Computed values

PET-OMat-S (machine-learned potential) run on HgAl2Se2Te2 in C2 (remark: without LO-TO splitting) finished: highest phonon wavenumber at q = 0 (without LO–TO splitting) = 347 1/cm
PBEsol run on Cd3Hg2Zn3S8 in P3m1, at 4.5 GPa (remark: without LO-TO splitting) finished: highest phonon wavenumber at q = 0 (without LO–TO splitting) = 361 1/cm
MACE-MPA-0 (machine-learned potential) run on In5P4Sb in R3m (remark: without LO-TO splitting) finished: highest phonon wavenumber at q = 0 (without LO–TO splitting) = 322 1/cm
HSE06 run on cadmium mercury zinc selenide Cd2HgZnSe4 in Cm, No. 8, -1.6% biaxial strain in the (001) plane (remark: without LO-TO splitting) finished: highest phonon wavenumber at q = 0 (without LO–TO splitting) = 209 1/cm
r²SCAN run on rubidium potassium technetium oxide Rb2KTcO4 in I-4, No. 82 (remark: without LO-TO splitting) finished: highest phonon wavenumber at q = 0 (without LO–TO splitting) = 802 1/cm
HSE06 run on cobalt tin germanide Co2Sn2Ge in P-3m1, No. 164, on the lattice of Co2Al2Ge (remark: without LO-TO splitting) finished: highest phonon wavenumber at q = 0 (without LO–TO splitting) = 348 1/cm
PBEsol run on ZnTeO4 in P2/c, No. 13, +1.2% biaxial strain in the (010) plane (remark: without LO-TO splitting) finished: highest phonon wavenumber at q = 0 (without LO–TO splitting) = 738 1/cm
PBEsol run on Ga2GeSe in I-42d, No. 122, at 2 GPa (remark: without LO-TO splitting) finished: highest phonon wavenumber at q = 0 (without LO–TO splitting) = 300 1/cm
HSE06 run on Ca4AsSbO in I4mm, No. 107, +1.6% biaxial strain in the (100) plane (remark: without LO-TO splitting) finished: highest phonon wavenumber at q = 0 (without LO–TO splitting) = 382 1/cm
PET-OMat-S (machine-learned potential) run on TiNb2Mo3 in Cmmm (remark: without LO-TO splitting) finished: highest phonon wavenumber at q = 0 (without LO–TO splitting) = 225 1/cm
PET-MAD-S 1.6 (machine-learned potential) run on Cd2Be2SSe3 in Amm2, No. 38 (remark: without LO-TO splitting) finished: highest phonon wavenumber at q = 0 (without LO–TO splitting) = 510 1/cm
BEEF-vdW run on MgLaNO in Pmc2_1, No. 26 (remark: without LO-TO splitting) finished: highest phonon wavenumber at q = 0 (without LO–TO splitting) = 504 1/cm